DFT results

ScTi₂W₂MoC₆ in R3m
functional: r2SCAN
formation energy per atom: -0.55 eV per atom